Calculated properties

Formula  Space group  System  Theory  Remark  Result
m-HfO<sub>2</sub>  -  Mg<sub>i</sub>  hybrid DFT (HSE06)  -  r<sub>min</sub>(Mg–O), charge state q = +2 1.90 Å; r<sub>min</sub>(Mg–O), charge state q = +1 1.90 Å; r<sub>min</sub>(Mg–O), charge state q = 0 1.88 Å
the Σ9 (221)[1-10] symmetric tilt grain boundary in fcc Ir  -  -  DFT (r2SCAN)  -  d<sub>min</sub>(Ir-Ir) 2.56 Å
thermal ALD of CoSi2 on Si-terminated CoSi2(111) from CoCp(CO)2, then SiH3CH3  -  doses: 10 Pa for 2 s then 100 Pa for 10 s, with 5 s purges  a mean-field microkinetic model on RPBE//rev-vdW-DF2 (worse than guessing on published processes)  this model missed its lab check; growth from the precursor alone may be false; the model has no sink for the precursor's carbon, so any that stays limits growth; no growth of CoSi2; that may be false, as this functional puts deposition too far uphill; not yet steady  net Co deposition per ALD cycle at 400 °C 0.00 atoms/nm²; net Si deposition per ALD cycle at 400 °C 0.00 atoms/nm²
an isolated pair of neutral Xe and Tl atoms  -  lowest electronic state found  scalar-relativistic r²SCAN  -  energy of the next electron configuration found above the lowest at 0.4 Å separation 0.52 eV; energy of the next electron configuration found above the lowest at 0.45 Å separation 0.19 eV; energy of the next electron configuration found above the lowest at 0.6 Å separation 0.44 eV; energy of the next electron configuration found above the lowest at 0.7 Å separation 0.27 eV; energy of the next electron configuration found above the lowest at 0.8 Å separation 0.03 eV; energy of the next electron configuration found above the lowest at 0.9 Å separation 0.20 eV
diamond cubic Si  Fd-3m, cubic  Sc<sub>i</sub>, charge +1, spin 1, about C3v symmetry, nucleus: Si with 4 Si at 2.35 to 2.36 Å, 5.97 Å from the atom with the most spin, mean of 3 alike  hybrid DFT (HSE06)  the ground state is unsure; the isotropic part lacks core polarization  weakest principal silicon-29 hyperfine coupling -8.56 MHz; median-magnitude eigenvalue of A(²⁹Si) -8.69 MHz; silicon-29 hyperfine interaction along the principal axis of strongest coupling -9.16 MHz
pristine (100) facet of Cu  -  ordered monolayer of the phosphonic acid C2H7O3P (R-PO(OH)2 → RPO3H* + ½ H2, R = ethyl), coverage 4.51 molecules nm⁻², 2 per surface cell  r²SCAN+rVV10 on rev-vdW-DF2 geometries  this kind of calculation missed its lab check; such changes were mostly too negative  work function change upon coating -1.38 eV
Al on a Ni site at the Σ5 (210)[001] symmetric tilt grain boundary of CaF2-type NiSi<sub>2</sub>  -  most open Ni substitutional site, solute coverage 1/1.30 nm⁻²  DFT (r2SCAN)  not checked against measurements  solute binding energy relative to a substitutional site in bulk NiSi<sub>2</sub>, negative if bound -1.36 eV
reaction Ru(cymene)(chd)* → Ru(cyclo[C(C(CH3)2)CHCHC(CH3)CHCH])(chd)* + H* on Ru(0001) precovered with 3.8 NH per nm²  -  1.59 nm² cell, chd: 1,3-cyclohexadiene, cymene: p-cymene  r²SCAN+rVV10//rev-vdW-DF2  the same calculation in rev-vdW-DF2 missed its lab check on clean surfaces' barriers; the barrier may be too high, as the path starts above the reactants' lowest state; it binds differently on the clean surface  coverage-induced shift of the transition-state energy from its clean-surface value, both relative to the gas phase 1.13 eV
first transition state in the aqueous cleavage of the Si-Si bond of Si(OH)-Si at a corner of a ten-atom cage cut from silicon and capped with H, as on a (111) face (a cluster model of silicon) by OH⁻  -  3 further explicit waters, etchant at 1 mol/L, direct path with no adduct; at this point: Si-O forms, Si-Si breaks and H transfer  B3LYP-D4/C-PCM  -  d(Si–Si) for the bond to the leaving group 2.413 Å; modulus of the imaginary frequency ω<sub>i</sub> 160 1/cm; incipient Si–O bond length 2.568 Å; angle between the forming bond and the leaving-group bond 173 degrees
bare C54-TiSi2(001)  -  reaction MoF6 → MoF5* + F* (with further changes of bonds), 1.57 nm² cell, gas at 10 Pa  transition-state theory on rev-vdW-DF2//r²SCAN+rVV10  this method missed its lab check on sticking probabilities; a lower, reacted state exists; an upper limit; includes a rearrangement of the surface; no saddle was found; other bonds change too; the adsorbed molecule has a nearly broken bond; the slab has a lower form  log10(r<sub>net</sub> / s⁻¹) per site at 150 °C, competing reactions neglected 4.2; log10(r<sub>net</sub> / s⁻¹) per site at 250 °C, competing reactions neglected 4.2; log10(r<sub>net</sub> / s⁻¹) per site at 350 °C, competing reactions neglected 4.2; log10(r<sub>net</sub> / s⁻¹) per site at 450 °C, competing reactions neglected 4.1
Ag interstitial in a-W<sub>2</sub>N  -  relaxed from the largest voids, site-averaged  RPBE on r²SCAN geometries  the same calculation in r2SCAN missed its lab check; a learned potential made the glass; other atoms move most in some hops; the glass settled further at some sites; single hops understate the barrier to diffusion  E<sub>m</sub> of the easiest single hop 1.74 eV; solution energy at the transition state of the lowest-barrier hop (bulk Ag reference) 3.25 eV
α-quartz SiO<sub>2</sub>  P3<sub>2</sub>21, trigonal  Te<sub>O</sub>, total magnetic moment 1 μB for q = +3 and 2 μB for q = +2  DD-r²SCAN  it has rearranged away from the named sites; an unsure charge correction; one vibration describes it poorly; such values missed their lab check  Huang–Rhys factor S for relaxation in charge state +3 from the geometry of charge state +2 73; ħΩ (charge +3, +3/+2 configuration coordinate) 25 meV; Huang–Rhys factor S for relaxation in charge state +2 from the geometry of charge state +3 170; ħΩ (charge +2, +3/+2 configuration coordinate) 14 meV; emission FWHM at 0 K for electron capture in charge state +3 0.67 eV
gas-phase dissociative electron attachment e⁻ + Ti(NMe2)(OH)2 → Ti(OH)2 + NMe2⁻  -  -  ωB97M-V//ωB97X-D3(BJ)  not checked against measurements  thermochemical threshold at 0 K 3.00 eV
a-In–Ga–Zn–O with cation ratio In:Ga:Zn = 2:1:2  -  O atom (bonded to 1 In and 2 Zn; 3.71 Å from the defect) at an O vacancy (charge 0; the missing O was bonded to 1 In and 3 Zn; nearest metals Zn at 1.5 Å, Zn at 1.6 Å, In at 2.0 Å, Zn at 3.1 Å and Ga at 3.6 Å)  LAK on r²SCAN geometries  such values missed their lab check; a learned potential made the glass  NQCC C_Q for ¹⁷O 4.83 MHz
PrScO<sub>3</sub> with the perovskite structure  -  relaxed to zero stress, Pnma symmetry, referred to the pseudocubic cell with a ≤ b ≤ c  PBEsol on r²SCAN+rVV10 geometries  not checked against measurements  average BEC of O along a -2.58 e; mean Born effective charge Z*<sub>bb</sub> of O -2.74 e; site-averaged BEC of O along c -2.74 e
a-InGaZnO<sub>4</sub> (cooling rate 270 K/ps)  -  In atom (bonded to 4 O and 1 H; to 5 O without the defect; 1.95 Å from the defect) at an O vacancy holding one H (charge +1; as H on metal; the missing O was bonded to 2 In and 1 Zn; nearest metals Zn at 1.9 Å, In at 2.1 Å, In at 2.3 Å, Ga at 3.2 Å and Ga at 3.3 Å)  LAK on r²SCAN geometries  such values missed their lab check, which had only other elements; a learned potential made the glass  ¹¹⁵In NQCC (C_Q) -168 MHz
wurtzite GaN alloyed with Mg and Zr at 8.33% and 8.33% of the cation sites, respectively  -  (0001) film, biaxial strain ε = 0%, one Ga<sub>40</sub>Mg<sub>4</sub>Zr<sub>4</sub>N<sub>48</sub> quasirandom cell, no domain walls  DFT-LDA  the same calculation in r2SCAN+rVV10 missed its lab check  d33,f (clamped film, out-of-plane) 4.06 pm/V
a-In-Zn-O (cation ratio In:Zn = 2:1)  -  O atom (bonded to 3 In and 1 Zn; 2.61 Å from the defect) at an O vacancy (charge 0; the missing O was bonded to 3 In and 1 Zn; nearest metals In at 1.7 Å, Zn at 1.8 Å, In at 2.2 Å, In at 3.0 Å and In at 3.3 Å)  DFT (r2SCAN)  such values missed their lab check; a learned potential made the glass; it may ionize in a larger cell  NQCC C_Q for ¹⁷O 1.86 MHz; quadrupolar asymmetry parameter η<sub>Q</sub> 0.65
gaseous TaF5(py)  -  name: pentafluoro(pyridine)tantalum  B2GP-PLYP-D3(BJ)//ωB97X-D3(BJ)  not checked against measurements  vertical IE 10.81 eV; adiabatic IE 10.40 eV; electron affinity at the fixed neutral geometry 0.62 eV; electron affinity E(optimized neutral) − E(optimized anion) 1.20 eV; E(neutral) − E(anion) at the anion's equilibrium geometry 1.71 eV
dissociative electron attachment to gas-phase GaH yielding H⁻ and Ga  -  -  CCSD(T)//ωB97X-D3(BJ)  not checked against measurements  thermochemical threshold at 0 K 2.08 eV
SiH<sub>3</sub>OH* dissociation to SiH<sub>3</sub>* + OH* on Mo<sub>3</sub>Si(110)-Si  -  -  RPBE//rev-vdW-DF2  -  forward activation barrier from the adsorbed reactant 0.41 eV; apparent activation barrier, referenced to the gas-phase reactant -0.55 eV
Ag  Fm-3m, cubic  unsupported 2.37-nm-thick nanosheet with (111) faces, made, 10 ML thick  PBEsol on rescaled r²SCAN geometries  not checked against measurements  E − E<sub>bulk</sub> per atom at 0 K 0.088 eV/atom; excess energy normalized by the nominal surface area at 0 K 1.00 J m⁻²
tetragonal (P42/nmc) ZrO2 with Si on 6.25% of the cation sites  -  clamped to the polar phase's (001) plane at -1% biaxial strain, in its own lowest orientation, one quasi-random Zr30Si2O64 cell  DFT-LDA  not checked against measurements  mean electronic dielectric constant 5.41
a-In–Ga–Zn–O with cation ratio In:Ga:Zn = 1:3:2  -  O atom (bonded to 1 In, 1 Ga and 1 Zn; 3.86 Å from the defect) at interstitial H (charge +1; as a hydroxyl; nearest metals Zn at 2.4 Å, In at 2.4 Å, Zn at 2.5 Å, Zn at 2.7 Å and Zn at 2.7 Å)  DFT (r2SCAN)  such values missed their lab check; a learned potential made the glass  NQCC C_Q for ¹⁷O 5.40 MHz; quadrupolar asymmetry parameter η<sub>Q</sub> 0.54
magnesium-doped ZrO<sub>2</sub> in the polar Pca2_1 phase, Mg on 6.25% of cation sites with compensating V_O on 3.12% of O sites  -  zero stress, single Zr<sub>30</sub>Mg<sub>2</sub>O<sub>62</sub> SQS, homogeneous polarization switching via the tetragonal phase  r²SCAN+rVV10  this method missed its lab check; real films switch at far lower fields  ideal coercive field from the steepest point of the switching energy profile, forward 5.5 MV/cm; E<sub>c</sub>,int from the path's maximum slope, backward direction 4.6 MV/cm
a-In–Ga–Zn–O with cation ratio In:Ga:Zn = 5:1:3  -  O atom (bonded to 1 Ga and 2 Zn; 3.51 Å from the defect) at interstitial H (charge +1; as a hydroxyl; nearest metals Ga at 2.4 Å, Zn at 2.5 Å, Zn at 2.6 Å, Zn at 3.1 Å and Ga at 3.2 Å)  DFT (r2SCAN)  such values missed their lab check; a learned potential made the glass; includes a lasting rearrangement of the glass  NQCC C_Q for ¹⁷O 3.36 MHz; quadrupolar asymmetry parameter η<sub>Q</sub> 0.75
gaseous WF5(NH2)  -  name: amidopentafluorotungsten  r²SCAN-D4//ωB97X-D3(BJ)  not checked against measurements  vertical IE 11.25 eV; adiabatic IE 10.09 eV; electron affinity at the fixed neutral geometry 1.76 eV; electron affinity E(optimized neutral) − E(optimized anion) 2.27 eV; E(neutral) − E(anion) at the anion's equilibrium geometry 2.72 eV
N on O's site in amorphous In-Ga oxide (In:Ga = 1:2)  -  at an O site originally bonded to Ga at 1.79 Å, Ga at 1.83 Å  HSE06 (relaxed in HSE06)  a learned potential made the glass; not checked against measurements, and a related check on crystals missed; one site in one model  effective U of the defect -0.20 eV
CrGa<sub>4</sub>  Im-3m, cubic  r²SCAN geometry  LAK  -  ρ₀ × λ, isotropic constant electron mean free path 117 ×10⁻¹⁶ Ω m²
SiO<sub>2</sub>/Si<sub>0.75</sub>Ge<sub>0.25</sub>(001) strained to Si  -  Si atom (bonded to 2 O at 1.64 to 1.65 Å and 2 Si at 2.33 to 2.35 Å; 3.9 Å from the defect's centre; 0.8 Å into the Si0.75Ge0.25 from the interface) at interstitial H (charge +1; 1.4 Å into the amorphous SiO2 from the interface) in a stack  r²SCAN ΔSCF on HSE06 geometries  atoms' shifts narrowly missed their lab check; one small model of the interface; the alloy is an ordered stand-in; the frozen core made Si's shifts 12% too large in test molecules  defect-induced shift in the Si 2p binding energy of the same atom 0.38 eV
the gas-phase reaction Ta((CH3)3CN)(N(CH3)2)3 → Ta((CH3)3CN)(CH3NCH2)(N(CH3)2) + HN(CH3)2  -  -  RPBE//PBE0-D3(BJ)  the same calculation in ωB97M-V missed its lab check on main-group barriers; the saddle lies below the separated products  activation enthalpy at 298 K (one step) 145.9 kJ mol⁻¹
a free-standing (101) film of 5 cation layers cut from tetragonal (P42/nmc) ZrO2  -  indexed on a 3.6 × 3.6 × 5.2 Å cell, at -1.5% biaxial strain, bare  r²SCAN+rVV10  not checked against measurements  bulk stress σ<sub>xx</sub> at the same strain (x along the 7.08 Å in-plane cell edge, tension positive) -3.82 GPa; in-plane stress perpendicular to the 7.08 Å cell edge in the bulk crystal at the same strain (tensile positive) -2.03 GPa; magnitude of the in-plane shear stress along the 7.08 Å cell edge in the bulk crystal at the same strain 0.00 GPa; surface stress component parallel to the 7.08 Å lattice vector (positive = tensile) 4.91 N/m; diagonal component of the surface stress tensor perpendicular to the 7.08 Å lattice vector (tension taken as positive) 4.12 N/m; magnitude of the shear component of the surface stress along the 7.08 Å axis 0.03 N/m